GaSi3C3N (Pm), (10-1) surface, ending in Ga over C, from the bulk band edges by DFT-r2SCAN -> VBM depth below vacuum 6.0 eV
BaSr3Ti4O12 (I4mm), (110) surface, ending in half a plane of O over Sr2Ti2O2 and, on the other side, ending in half a plane of O over BaSrTi2O2 by DFT-r2SCAN -> avg. surface energy γ_s 1.28 J/m^2, average tensile surface stress (τ_11 + τ_22)/2 0.6 N/m
ordered Mg0.5Zn0.5Se (No. 33), F_{Se} center, lattice site 4a (0.07 0.62 0.37), growth environment most favourable for its incorporation by r2SCAN+rVV10 with HSE06 band edges -> E_f(q = +1, E_F = E_VBM) -0.26 eV, E_f(q = -1, E_F = E_VBM) 4.37 eV, E_f(q = -2, E_F = E_VBM) 8.23 eV
Y3Mg2RhIr2In(0 1 0) surface (No. 38), a half layer of Mg termination above Ir and, on the other side, a half layer of Mg termination above YRhIn by DFT-r2SCAN -> avg. surface energy γ_s 1.28 J/m^2, average tensile surface stress (τ_11 + τ_22)/2 1.3 N/m
Ag2CuPS4(1 1 2) surface (No. 82), S termination above Ag2CuP, from the bulk band edges by DFT-r2SCAN -> VBM depth below vacuum 6.0 eV
NaCdSb(0 0 1) surface (No. 62), Na termination above Sb by r2SCAN+rVV10 -> surface energy per unit area 0.5 J/m^2
beta-AgAlO2, O_{i} center by r2SCAN with HSE06 band edges -> transition level ε(0/+1) measured from the VBM 0.90 eV, donor ionization energy (0/+1) 1.49 eV, transition level ε(-2/-1) measured from the VBM 2.33 eV, transition level ε(-2/-1) measured down from the CBM 0.06 eV
Rh1.5Fe0.5O3 (No. 167), randomly mixed alloy by DFT-HSE06 -> computed bandgap 2.2 eV
BaCu4S3(1 0 0) surface (No. 63), BaCu4S3 termination above BaCu4S3 by DFT-r2SCAN -> change in distance of the outermost Ba atoms from the slab midplane on relaxation 0.12 angstrom
Ga8BiAs7(1 1 0) surface (No. 216), Ga termination above Ga2As4 and, on the other side, Ga4BiAs3 termination above Ga by DFT-r2SCAN -> avg. surface energy γ_s 0.60 J/m^2, average tensile surface stress (τ_11 + τ_22)/2 0.7 N/m
double perovskite Sr2ZnMoO6 (No. 87), Zn_{Sr} center by r2SCAN with HSE06 band edges -> no. of unpaired e⁻ (charge +3) 1, no. of unpaired e⁻ (charge +2) 0.00, no. of unpaired e⁻ (charge 0) 0.00
Y2PtSi3 (No. 191), Pt_Si–Si_Pt double antisite, charge: 0 by DFT-r2SCAN -> ΔE for site exchange of a nearby atom pair 0.80 eV